Simulation summary

Task: estimate the r2SCAN result for an O atom (bonded to 4 In; to 3 In without the defect; 3.44 Å from the defect) at an O vacancy holding one H (charge -1; as H on metal; the missing O was bonded to 3 In and 1 Zn; nearest metals In at 2.1 Å, In at 2.1 Å, Zn at 2.2 Å, In at 2.6 Å and Zn at 3.7 Å) in amorphous In-Ga-Zn-O (In:Ga:Zn = 10:1:1) (remark: not checked against measurements; a learned potential made the glass; it may ionize in a larger cell; metals trap two of the electrons, and in HSE06 such forms are almost never as stable as charge +1; without the cell's charged background, about 0.2 eV higher per unit of positive charge; with the core hole its sign may differ).
Answer: initial-state O 1s binding-energy shift (relative to its element's mean in the defect-free film) 0.28 eV and initial-state O 1s binding-energy shift (relative to the same atom without the defect) 0.21 eV

Q: What does HSE06 give for a Tc substitutional on Sn in tetragonal rutile SnO2 (charge 0, spin 3/2, about D2h symmetry, nucleus: Tc with 6 O at 2.02 to 2.03 Å, part of the defect and with the most spin) (remark: transition-metal guests' couplings missed their lab check; the orbital term is left out, and may be large)?
A: The isotropic ⁹⁹Tc hyperfine coupling a is -333 MHz and the axial ⁹⁹Tc hyperfine coupling b (A∥ = a + 2b) is -5.78 MHz.

Task: estimate the harmonic transition-state theory on rev-vdW-DF2 result for the surface reaction Mo((CH3)3CN)2Cl2(a) → Mo(CH3C(CH2)(CH3)N)((CH3)3CN)Cl2(a) + H(a) on Mo(110) with a preadsorbed Zn density of 14.3 nm⁻² (surface cell area 1.75 nm²) (remark: this method missed its lab check on clean surfaces' barriers; may be too fast, as any rise to the separated fragments isn't counted).
Answer: log10 of the reaction probability per collision from the gas (300 °C) -8.5

Task: estimate the r2SCAN result for an In atom (bonded to 5 O; 3.57 Å from the defect) at interstitial H (charge -1; as a hydroxyl; nearest metals Ga at 2.4 Å, In at 2.6 Å, In at 2.7 Å, In at 2.8 Å and In at 2.9 Å) in indium gallium oxide (amorphous, 3 In per 1 Ga) (remark: not checked against measurements; a learned potential made the glass; metals trap two of the electrons, and in HSE06 such forms are almost never as stable as charge +1; includes a lasting rearrangement of the glass; without the cell's charged background, about 0.2 eV higher per unit of positive charge; with the core hole its sign may differ).
Answer: initial-state In 1s binding-energy shift (relative to its element's mean in the defect-free film) -0.17 eV and initial-state In 1s binding-energy shift (relative to the same atom without the defect) -0.15 eV

Q: What does HSE06 give for the complex formed by a Sc substitutional on Hf and a Ta substitutional on Hf in monoclinic HfO2 (charge -1, spin 1/2, about C1 symmetry, nucleus: Hf with 7 O at 2.01 to 2.27 Å, 4.01 Å from the atom with the most spin) (remark: hardly checked against measurements for such a metal; the isotropic part lacks core polarization)?
A: The principal ¹⁷⁷Hf hyperfine value (smallest in size) is 4.76 MHz, the principal ¹⁷⁷Hf hyperfine value (middle in size) is 4.90 MHz and the principal ¹⁷⁷Hf hyperfine value (largest in size) is 5.81 MHz.

Q: What does r2SCAN give for In-site-doped In2O3 (Ia-3) with [Sb]/([Sb] + [In]) = 1.56% (4.8×10²⁰ cm⁻³) (neutral dopant in a periodic supercell, site coordinated by 6 O, undoped r2SCAN lattice parameters, without SOC) (remark: not checked against measurements)?
A: The shift of the valence band edge on doping (aligned at the host's cores) is -0.017 eV, the spectral weight kept by the valence band edge is 92 %, the share of the valence band edge on Sb is 0.0 %, the shift of the conduction band edge on doping (aligned at the host's cores) is -0.116 eV, the spectral weight kept by the conduction band edge is 97 % and the share of the conduction band edge on Sb is 2.4 %.

Task: estimate the harmonic transition-state theory on r2SCAN+rVV10//rev-vdW-DF2 result for the NH2* + O* → NH* + OH* step on the (110) facet of tetragonal-phase MoSi2 with Mo/Si termination (remark: the same calculation in rev-vdW-DF2 missed its lab check on barriers).
Answer: log10 of the forward rate constant in s⁻¹ (200 °C, per site at unit coverages) 2.6, log10 of the forward rate constant in s⁻¹ (300 °C, per site at unit coverages) 4.4, log10 of the forward rate constant in s⁻¹ (400 °C, per site at unit coverages) 5.7 and log10 of the backward rate constant in s⁻¹ (300 °C, per site at unit coverages) 4.6

Task: estimate the HSE06 result for threefold-coordinated Si atom bonded to two Si and one O, close to the HfSiO4/Si(001) interface (0.6 Å into the Si from interface 2, the lower (001) face of Si against HfSiO4, total charge 0, reaction: Si-H + H2O → Si-OH + H2) (remark: one path at one site in one model; not checked against measurements).
Answer: forward barrier 1.66 eV, reverse barrier 1.45 eV and reaction energy (final less initial state) 0.21 eV

Task: estimate the r2SCAN-D4/SMD//B3LYP-D4 result for the aqueous cleavage of the Si-O bond of Si(OH)F2-OSiH3 (a cluster model of SiO2) by water (4 further explicit waters, in pure water, associative path) (remark: this method missed its lab check).
Answer: Gibbs energy barrier at 25 °C (largest rise from the reactants or any minimum reached first) 33.9 kJ/mol and log10 of the Eyring rate per bond in s⁻¹ (25 °C, in pure water) 6.9

Task: estimate the RPBE result for a single Au adatom on Pd(100) (remark: the same calculation in r2SCAN+rVV10 missed its lab check on metal adatoms; the slab's magnetism may be an artefact).
Answer: adsorption energy from the free atom (negative if bound) -2.576 eV

Q: What does optB88-vdW//rev-vdW-DF2 give for CH3 on Co/Si-terminated CoSi(100) + 1.3 iPr-amd/nm² precoverage (1.56 nm² cell, iPr-amd: N,N'-diisopropylacetamidinate) (remark: the same calculation in rev-vdW-DF2 missed its lab check on clean surfaces; the clean surface's cell may differ in width)?
A: The change in adsorption energy from the clean surface (positive if weaker) is 0.12 eV.

Q: What does RPBE give for Si transport along the Σ11 (113)/[1-10] symmetric tilt grain boundary in face-centred cubic Rh (remark: the same calculation in r2SCAN missed its lab check)?
A: The segregation energy from its most stable site in bulk Rh (negative if bound) is -0.29 eV.

Q: What does r2SCAN+rVV10 give for the band of the symmetric Ti-F stretch of F bonded to three Ti (the higher in wavenumber of 2 such; one mode per cell) on TiN(111), with a full layer of F in the places of the next N (0.9 nm² cell) (remark: an idealized termination)?
A: The mean length of the stretching bonds is 2.129 Å and the Cartesian force constant between the bond's two atoms (along the bond) is 4.0 eV/Å².

Task: estimate the LAK on r2SCAN geometries result for a Ga atom (with a share of the trapped electrons; neighbours O at 1.84, 1.86 and 2.03 Å; nearest metal Ga at 2.37 Å; 1.58 Å from the defect) at an O vacancy (charge 0; the missing O was bonded to 3 Ga; nearest metals Ga at 1.6 Å, Ga at 1.7 Å, Zn at 3.4 Å, Zn at 3.4 Å and Ga at 3.5 Å) in gallium zinc oxide (amorphous, 2 Ga per 1 Zn) (remark: such values missed their lab check; a learned potential made the glass; includes a lasting rearrangement of the glass).
Answer: quadrupole coupling C_Q of ⁷¹Ga 31.8 MHz and field-gradient asymmetry η 0.81

Task: estimate the LAK ΔSCF on r2SCAN geometries result for an added O atom (bonded to 3 W at 2.03 to 2.08 Å; 1.3 Å outside the electrode's outer plane) at interstitial O (1.3 Å outside the electrode's outer plane) in a stack of W(110)–amorphous HfO2–W(110) junction with O added at an areal density of 6.2 nm⁻² (remark: atoms' shifts narrowly missed their lab check; one small model of the interface; the stack has a lower, rebuilt form; includes a wider rearrangement of the stack; the oxide's binding energies are probably too high).
Answer: core-level O 1s binding energy (from the Fermi level, calibrated to one measured line) 530.52 eV

Task: estimate the HSE06-D3(BJ)//r2SCAN+rVV10 result for the etch reaction ZnF2(s) + 2 Hacnac(g) → Zn(acnac)2(g) + 2 HF(g) (acnac = 4-iminopent-2-en-2-olate) of ZnF2 bulk phase (P42/mnm) (remark: only r2SCAN+rVV10 has a lab check's verdict).
Answer: overall reaction energy per atom removed 1.62 eV

Task: estimate the HISS result for the complex formed by a substitutional Pt impurity and interstitial C in Si (spin magnetic moments of 0 and 1 μB in charge states 0 and -1, respectively, metastable in charge state 0) (remark: the same atoms are lower as another defect; a lower electronic state was found; the carrier changes its orbital on the way; from an extrapolated curve; such barriers missed their lab check, and real ones can be far lower).
Answer: classical capture barrier from the configuration-coordinate curves (electron capture at charge 0) 0.00 eV and classical capture barrier from the configuration-coordinate curves (hole capture at charge -1) 0.03 eV

Q: What does HSE06 give for In_P near the Al2O3/InP(001) interface with In termination of the InP (1.1 Å into the InP from interface 2, the lower cation-terminated (001) face of InP against Al2O3, at a site bonded to 4 In, Fermi level at the VBM of InP, against tetragonal In and black P) (remark: one site in one model; a hybrid's energy for a metal is a doubtful reference; not checked against measurements)?
A: The formation energy (charge -1) is 3.00 eV.

Q: What does DD-r2SCAN give for the complex formed by a N substitutional on O and a Ta substitutional on Zr in baddeleyite (ZrO2) (lowest formation energy configuration for each q) (remark: not checked against measurements)?
A: The lowest principal value of the elastic dipole (positive if it expands the crystal) (charge 0) is -6.3 eV, the middle principal value of the elastic dipole (positive if it expands the crystal) (charge 0) is -3.6 eV and the highest principal value of the elastic dipole (positive if it expands the crystal) (charge 0) is -2.1 eV.

Task: estimate the r2SCAN ΔSCF on r2SCAN+rVV10 geometries result for a Hf atom (in Cl4Hf; bonded to 4 Cl, and to 2 F of the surface) of reacted HfCl4 (turned into Cl4FHf (with F from the slab, on F and Ga)) on GaN(10-10), with one F on each top Ga and one H on each top N (coverage 1.01 per nm²) (remark: its lab check passed, but had no case like this; its calibration, in a metal, may not carry over; other products may be lower; less sure for a transition metal in a compound).
Answer: core-level Hf 4f7/2 binding energy (from the vacuum level of the adsorbate-free surface, calibrated to one measured line) 23.04 eV

Q: What does a mean-field microkinetic model on rev-vdW-DF2 (worse than guessing on published processes) give for thermal ALD of RuAl on Al/Ru-terminated RuAl(110) from Ru(Me-amd)2(CO)2, then Al(CH3CH(CH2)CH3)3 (doses: 10 Pa for 2 s then 100 Pa for 10 s, with 5 s purges, Me-amd: N,N'-dimethylacetamidinate) (remark: this model missed its lab check; the precursor already loosens a ligand as it lands; the model has no sink for the precursor's carbon, so any that stays limits growth; no growth of RuAl, with solid C favoured; that may be false, as this functional puts deposition too far uphill)?
A: The net Al growth per cycle (400 °C) is 0.11 atoms/nm² and the net Ru growth per cycle (400 °C) is 0.00 atoms/nm².

Q: What does PBEsol on HSE06 geometries give for Rh on Ti's site in tetragonal SrTiO3 (I4/mcm) (charge 0, spin 1/2, about C1 symmetry, nucleus: Ti with 6 O at 1.87 to 2.04 Å, 3.95 Å from the atom with the most spin) (remark: hardly checked against measurements for such a metal; some of the distortion may be the host's own)?
A: The isotropic ⁴⁷Ti hyperfine coupling a is 0.64 MHz and the axial ⁴⁷Ti hyperfine coupling b (A∥ = a + 2b) is 0.00 MHz.

Task: estimate the HSE06 result for the complex formed by an Al substitutional on Ga and a Be substitutional on Ga in beta-Ga2O3 (#12) (charge +1, spin 1, on the Ga site with 4 O at a mean 1.84 Å and the Ga site with 6 O at a mean 2.00 Å, about C1 symmetry, nucleus: Ga with 6 O at 1.92 to 2.16 Å, 2.16 Å from the atom with the most spin) (remark: the isotropic part lacks core polarization).
Answer: principal ⁶⁹Ga hyperfine value (smallest in size) -18.1 MHz, principal ⁶⁹Ga hyperfine value (middle in size) -18.5 MHz and principal ⁶⁹Ga hyperfine value (largest in size) -19.5 MHz

Task: estimate the LAK on r2SCAN geometries result for an O atom (bonded to 2 Ga and 1 Zn; to 2 Ga and 2 Zn without the defect; 3.72 Å from the defect) at interstitial H (charge -1; as a hydroxyl; nearest metals Zn at 2.3 Å, Ga at 2.5 Å, In at 2.7 Å, In at 3.0 Å and Ga at 3.1 Å) in amorphous In-Ga-Zn oxide (In:Ga:Zn = 2:3:1) (remark: such values missed their lab check; a learned potential made the glass; it may ionize in a larger cell; metals trap two of the electrons, and in HSE06 such forms are almost never as stable as charge +1; includes a lasting rearrangement of the glass).
Answer: quadrupole coupling C_Q of ¹⁷O 5.34 MHz